crystal & space group & system & functional & remark & result \\
\hline
H-passivated Si(100)-2×1 surface made up of H–Si–Si–H dimers & - & band of the symmetric Al-C stretch of CH3 bonded to Al (one mode per cell) at the reacting site after the step Si-H* + AlMe3 → Si-AlMe2* + CH4, cell covering 1.2 square nanometres & PBEsol & not checked against measurements; the product may have lower forms; rough, from few k-points & IR intensity per cell summed over both in-plane directions 11 km/mol \\
α-AlF$_3$(01-12) at its fivefold-coordinated site & - & reaction Al(CH3COO)3* → Al vacancy + Al(CH3COO)3(g) at a top Al atom (originally bonded to 5 F), simulation cell with a 1.92 nm² cross-section parallel to the surface & HSE06-D3(BJ)//r²SCAN+rVV10 & not checked against measurements; a state may be metastable & energy required for desorption of the etch product 5.06 eV \\
reaction of [TeO(OH)$_2$(H$_2$O)$_2$] with C$_6$H$_8$O$_7$ in water to give [Te(C$_6$H$_6$O$_7$)(OH)$_2$(H$_2$O)] and 2 H$_2$O & - & ligand, in any protonation state: citrate & ωB97M-V/SMD//B3LYP-D4 with 12 explicit outer waters & not checked against measurements, and ωB97M-V/SMD's mean absolute error on binding constants is 2.5 log units & logarithmic equilibrium constant log K at 25 °C 5.6; Δ$_r$G⦵(25 °C) -32.2 kJ/mol \\
amorphous In-Ga oxide (In:Ga = 2:1) & - & O atom (bonded to 2 In and 1 Ga; 2.91 Å from the defect) at interstitial H (charge -1; as H on metal; nearest metals In at 1.8 Å, In at 2.0 Å, Ga at 2.4 Å, Ga at 3.3 Å and Ga at 3.6 Å) & r²SCAN & not checked against measurements; a learned potential made the glass; usually not the lowest form at this charge; without the cell's charged background, about 0.2 eV higher per unit of positive charge; with the core hole its sign may differ & initial-state ΔBE(O 1s) vs. the O mean in the defect-free film -0.59 eV; O 1s binding energy shift in the initial-state approximation, relative to the same atom without the defect 0.12 eV \\
cubic diamond (C) & - & Cl substitutional, N↑ − N↓ equivalent to 2 μB at q = +1 and 3 μB at q = 0 & DD-r²SCAN & the spin is unsure; such barriers missed their lab check, and real ones can be far lower & non-radiative electron-capture barrier by Marcus theory, starting from charge state +1 1.28 eV; non-radiative hole-capture barrier by Marcus theory, starting from charge state 0 1.18 eV \\
H transfer to the surface (SiH$_4$* → SiH$_3$* + H*) on the Si-terminated NbSi$_2$(10-12) slab with a preadsorbed Br layer of 6.5 atoms nm⁻² & - & 1.53 nm² of surface per periodic cell & harmonic transition-state theory on RPBE//rev-vdW-DF2 & the surface itself rearranges & log10 of the reverse reaction rate per site in s⁻¹ at unit coverages and 300 °C 6.7; decadic logarithm of the reactive sticking coefficient at 300 °C in the absence of blocking by the layer -13.9 \\
(111) facet of BaF$_2$ & - & ligand transfer F* + AlCl(CH3)2 → CH3* + AlFCl(CH3), which hands CH3 to a top Ba atom (originally bonded to 7 F), simulation cell with a 1.48 nm² cross-section parallel to the surface & transition-state theory on rev-vdW-DF2//r²SCAN+rVV10 & r2SCAN+rVV10 missed its lab check on barriers; a higher saddle may lie on the way; a lower path may exist; the products lie above the transition state & log10 of the surface reaction rate constant in s⁻¹ at 150 °C, from the adsorbed state -18.5; log10 of the surface reaction rate constant in s⁻¹ at 250 °C, from the adsorbed state -12.4; log10 of the surface reaction rate constant in s⁻¹ at 350 °C, from the adsorbed state -8.3 \\
the second intermediate in the aqueous cleavage of the Si-Ge bond of Si(GeH3)(OH)F-GeH3 (a cluster model of SiGe) by F⁻ & - & 3 further explicit waters, etchant at 1 mol/L, associative path; at this point: with the bond broken and a new group on the center & ωB97M-V/SMD//B3LYP-D4 & - & IAO partial charge of the central Si 1.66 e; IAO atomic charge on the departing Ge atom -0.39 e \\
wurtzite AlN & - & complex formed by Ga on the Al site and a N interstitial, charge +2, spin 1/2, about C1 symmetry, nucleus: N with 4 Al at 1.85 to 1.91 Å, 2.85 Å from the atom with the most spin & HSE06 & - & p-projected spin magnetization within the atom's PAW sphere 0.017 electrons \\
monoclinic ZrO$_2$ & - & complex formed by N on the O site and Sr on the Zr site, charge +2, spin 1/2, on the O site with 3 Zr at a mean 2.09 Å, about C1 symmetry, nucleus: Zr with 6 O at 2.07 to 2.20 Å and 1 N at 2.41 Å, 2.41 Å from the atom with the most spin & PBEsol on HSE06 geometries & the isotropic part is numerically unsure by about 3 MHz; the isotropic part lacks core polarization & isotropic component of the ⁹¹Zr hyperfine tensor 6.05 MHz \\
cassiterite (SnO$_2$) & - & As on the O site, orientationally averaged, 1×10²⁰ cm⁻³ defects in the +5 charge state, As displaced on relaxation into an interstitial–vacancy-like pair, without phonon–carrier scattering & r²SCAN + T-matrix and Boltzmann transport & this method missed its lab check on dopants that give free carriers; the defect's scattering is probably a little low; its structure depends on the supercell's size & lattice thermal conductivity (T = 300 K, boundary mean free path Λ$_b$ = 20 nm) 7.10 W m⁻¹ K⁻¹; lattice thermal conductivity (T = 300 K, boundary mean free path Λ$_b$ = 100 nm) 10.2 W m⁻¹ K⁻¹; lattice thermal conductivity (T = 300 K, boundary mean free path Λ$_b$ = 1000 nm) 14.2 W m⁻¹ K⁻¹ \\
Al(CH3CH(CH2)CH3)(iPr-amd) adsorbed on Al-terminated NiAl(100) & - & iPr-amd: N,N'-diisopropylacetamidinate & optB88-vdW//rev-vdW-DF2 & the same calculation in rev-vdW-DF2 missed its lab check & formation energy w.r.t. Al(s) + CH$_4$(g) + NH$_3$(g) + H$_2$(g) 5.18 eV \\
β-Ga2O3 & C2/m & Be on Ga's site next to Fe on Ga's site, charge -1, spin 5/2, on the Ga site with 4 O at a mean 1.84 Å and the Ga site with 6 O at a mean 2.00 Å, about C1 symmetry, nucleus: O with 3 Ga at 1.87 to 2.08 Å and 1 Fe at 2.13 Å, 2.13 Å from the atom with the most spin & HSE06 & - & smallest-magnitude principal value of the ¹⁷O hyperfine tensor -6.78 MHz; ¹⁷O principal hyperfine coupling constant (middle by magnitude) -6.84 MHz; largest-magnitude principal value of the ¹⁷O hyperfine tensor -14.3 MHz; core correction A$_{1c}$ to the ¹⁷O Fermi-contact hyperfine coupling 1.70 MHz \\
a-InGaZnO (In:Ga:Zn = 3:1:1) & - & Ga atom (bonded to 4 O; 3.63 Å from the defect) at interstitial H (charge +1; as a hydroxyl; nearest metals Zn at 2.4 Å, Zn at 2.4 Å, In at 2.7 Å, In at 2.9 Å and Ga at 3.0 Å) & LAK on r²SCAN geometries & such values missed their lab check; a learned potential made the glass & ⁷¹Ga quadrupole coupling constant (C_Q) 18.7 MHz \\
amorphous GeSe network & - & reaction Ge-Ge + CH3OH → Ge-OCH3 + H-Ge of one molecule with one Ge-Ge bond, at a 2.72 Å bond chosen as representative, where the Ge under attack is bound to 2 Se and 1 Ge and the departing Ge to 2 Se and 2 Ge, the latter's back bonds at 114°, 115° and 127° to the bond & r²SCAN on r²SCAN+rVV10 geometries & not checked against measurements; a learned potential made the glass; includes a lasting rearrangement of the glass & energy of the pre-reaction complex relative to the gas-phase molecule and the bare glass 0.96 eV \\
monoclinic HfO$_2$ & P2$_1$/c, monoclinic & complex formed by Sc on the Hf site and Si on the Hf site, charge 0, spin 1/2, about C1 symmetry, nucleus: Sc with 6 O at 2.05 to 2.27 Å, part of the defect, 3.04 Å from the atom with the most spin & HSE06 & a lower, rearranged state exists & atomic spin population (Voronoi partitioning) 0.002 electrons \\
gas-phase reaction ScBr$_2$F + HF → ScBrF$_2$ + HBr & - & - & ωB97M-V//ωB97X-D3(BJ) & this method missed its lab check on transition metals' reaction enthalpies & enthalpy of reaction at 298 K -20.6 kJ/mol; Gibbs free energy change for the reaction at 100 °C and 1 bar -22.8 kJ/mol; Gibbs free energy change for the reaction at 200 °C and 1 bar -23.6 kJ/mol; Gibbs free energy change for the reaction at 300 °C and 1 bar -24.4 kJ/mol; Gibbs free energy change for the reaction at 400 °C and 1 bar -25.3 kJ/mol \\
amorphous HfSiO$_4$ network & - & reaction Hf-O + HBr → Hf-Br + H-O of one molecule with one Hf-O bond, local geometry of one 2.01 Å bond selected for an energetically low transition state: target Hf linked to 6 O, outgoing O to 1 Si and 1 Hf at 103° relative to the reacting bond & r²SCAN on r²SCAN+rVV10 geometries & the same calculation in r2SCAN+rVV10 missed its lab check on reaction energies; a learned potential made the glass; other bonds change too; the search is unsure in glasses with a metal; the molecule falls apart with no barrier; the attacked bond doesn't fully break & reaction energy relative to the gas-phase molecule and the pristine glass (negative = exothermic) -0.40 eV \\
amorphous Ga-Zn oxide (Ga:Zn = 5:1) & - & O atom (bonded to 3 Ga and 1 Zn; 2.77 Å from the defect) at an O vacancy (charge 0; the missing O was bonded to 3 Ga; nearest metals Ga at 1.4 Å, Ga at 1.6 Å, Ga at 2.0 Å, Ga at 2.8 Å and Zn at 3.1 Å) & r²SCAN & such values missed their lab check; a learned potential made the glass; the sign means little, as η is near 1 & electric quadrupole coupling constant C_Q of the O-17 nucleus -3.25 MHz; quadrupole asymmetry parameter η 0.95 \\
bixbyite In$_2$O$_3$ & - & Re on the In site, 6-coordinate In site, mean In–O bond length 2.19 Å, spin-only moments 1 μB (charge +3) and 2 μB (charge +2) & DD-r²SCAN & from an extrapolated curve; such barriers missed their lab check, and real ones can be far lower & classical electron-capture energy barrier from the crossing of the configuration-coordinate curves, initial charge +3 0.07 eV \\
IM3 in the aqueous-phase reaction of H$_2$F$_3$⁻ with the Si-N bond of Si(NHSiH$_3$)(NH$_2$)$_2$-NHSiH$_3$ (Si₃N₄ cluster model) & - & 3 further explicit waters, etchant at 1 mol/L, associative path; at this point: adduct & ωB97M-V/SMD//B3LYP-D4 & - & Si(central)–N(leaving) Wiberg index 0.62; IAO partial charge of the central Si 1.78 e; IAO atomic charge on the departing N atom -1.17 e \\
indium gallium oxide (amorphous, 1 In per 2 Ga) & - & O atom (bonded to 3 Ga; 2.71 Å from the defect) at an O vacancy (charge 0; the missing O was bonded to 2 In and 2 Ga; nearest metals In at 1.8 Å, Ga at 2.1 Å, Ga at 2.1 Å, In at 2.6 Å and Ga at 3.3 Å) & HSE06 on r²SCAN geometries & such values missed their lab check; a learned potential made the glass & electric quadrupole coupling constant C_Q of the O-17 nucleus 6.69 MHz \\
fully NH-covered TiN(111), with NH on the N sites that continue the bulk lattice & - & Cl atom (in Cl3Zr; bonded to Zr; accepting an H bond from N; one of 3 alike) of the adsorbed product of the step N-H* + ZrCl4 → N-ZrCl3* + HCl, adsorbed at an areal density of 1.08/nm² & RPBE ΔSCF on r²SCAN+rVV10 geometries & not checked against measurements; an idealized termination; the product may have lower forms & BE(Cl 2p3/2) + Φ(adsorbate-free surface) − BE(Cl 2p3/2, Cl bonded to Zr in ZrCl$_4$ gas) -5.07 eV \\
gaseous SnF4(thf) & - & name: tetrafluoro(tetrahydrofuran)tin & binary-encounter-Bethe (BEB) theory on G0W0 levels//ωB97X-D3(BJ) & not checked against measurements & electron energy at the peak of the ionisation cross section 94 eV \\
diamond-cubic Ge & Fd-3m & P on Ge's site next to a vacancy of Ge, net spin 0 μB at charge -1 and 1 μB at charge -2 & HSE06 & the spin is unsure; depends on the cell's size; such energies were too low in their lab check & vertical emission energy for recombination of a conduction band electron with the defect in charge state -1 0.29 eV; E$_{abs}$ for electron photoemission to the conduction band from q = -2 (vertical) 0.43 eV; vertical emission energy for radiative hole capture at charge state -2 0.36 eV; vertical photoionisation energy for hole release from charge state -1 0.50 eV \\
clean β-Si$_3$N$_4$(0001) slab & - & C atom (in C2H5; bonded to 2 H and C, and to Si of the surface; one of 3 alike) of reacted AlEt3 (split into Al (on N) and 3 × C2H5 (on Si)), adsorbed at an areal density of 0.67/nm² & PBEsol ΔSCF on r²SCAN+rVV10 geometries & its lab check passed, but had no case like this; the surface is metastable, as it has a lower form; other products may be lower & C 1s BE (vs. E$_{vac}$ of the adsorbate-free surface, one-point calibration to experiment) 289.78 eV \\
4H-SiC slab with SiO$_2$-covered polar surfaces & - & C atom (bonded to 3 Si at 1.78 Å; 2.0 Å from the defect's centre; 3.2 Å into the 4H-SiC from the interface at the C face (000-1) of 4H-SiC) at a Si vacancy (charge -3; spin moment 1 μB; 3.8 Å into the 4H-SiC from the interface at the C face (000-1) of 4H-SiC) in a stack & PBEsol ΔSCF on HSE06 geometries & atoms' shifts narrowly missed their lab check; one small model of the interface & initial-state term of ΔE$_B$(C 1s) relative to the same atom in the defect-free model -2.61 eV; contribution of final-state screening to the carbon 1s XPS shift compared with the same atom without the defect -0.33 eV \\
a-SiO$_2$ (4.1 OH/nm²) & - & band of the bend of CH bonded to two C and Hf (mixed with the C-C stretch of CH bonded to two C and Hf; the 3rd highest in wavenumber of 6 such; 2 modes per cell) at the reacting site after the step O-H* + (O)2Hf(C5H5)(NMe2)* → (O)3Hf(C5H5)* + HNMe2 (earlier: HfCp(NMe2)3 binds at O-H and loses NMe2 as HNMe2, then the grafted group loses NMe2 as HNMe2 to another O-H), cell covering 1.5 square nanometres & PBEsol & not checked against measurements; one small patch, and a learned potential made the glass; the product may have lower forms; rough, from few k-points & IR intensity per cell summed over both in-plane directions 3.7 km/mol \\
cubic Sc$_2$O$_3$ & Ia-3, cubic & N on the O site, N↑ − N↓ equivalent to 1 μB at q = 0 and 0 μB at q = -1 & HISS & such barriers missed their lab check, and real ones can be far lower & classical electron-capture energy barrier from the crossing of the configuration-coordinate curves, initial charge 0 1.20 eV; non-radiative electron-capture barrier by Marcus theory, starting from charge state 0 1.20 eV; classical hole-capture energy barrier from the crossing of the configuration-coordinate curves, initial charge -1 0.68 eV; non-radiative hole-capture barrier by Marcus theory, starting from charge state -1 0.55 eV \\
F⁻ attack on a Sn(OH)-OSnOH cluster representing SnO with Sn–O bond rupture in aqueous medium & - & 1 M etchant, 3 more waters treated explicitly, bond from the metal to the incoming group forms first & PBE0-D3(BJ)/SMD//B3LYP-D4 & this method missed its lab check; the metal has fewer neighbors than in many solids, so may react far more easily than its film; the metal may hold too few waters; ωB97M-V's barriers on metals are below measured ones; forms with a further bridge, which can be much lower, were left out & maximum Gibbs energy rise from the reactants or any minimum to a later transition state at 25 °C 27.5 kJ/mol; log10 k (Eyring, per bond, k in s⁻¹, 25 °C, 1 M etchant) 8.0 \\
gas-phase abstraction Ru(Me-amd)2(CO)2 + OH → Ru(CH3NC(CH3)NCH2)(Me-amd)(CO)2 + H2O & - & Me-amd: N,N'-dimethylacetamidinate & ωB97X-D3(BJ) & - & Δ$_r$S(298 K, 1 bar) -1.7 J/(mol K); zero-point energy difference (products minus reactants) -1.0 kJ/mol \\
polar orthorhombic (Pca21) HfO2 with Y on 12.5% of the cation sites and compensating vacancies on 3.12% of the O sites & - & (111) film at 0% biaxial strain, one quasi-random Hf28Y4O62 cell, uniform polarization reversal with the polar and spacer layers swapping roles & LDA & the same calculation in r2SCAN+rVV10 missed its lab check; real films switch at far lower fields & ideal coercive field from the steepest point of the switching energy profile, forward 7.7 MV/cm; intrinsic coercive field from the maximum slope of the switching path, backward 2.3 MV/cm \\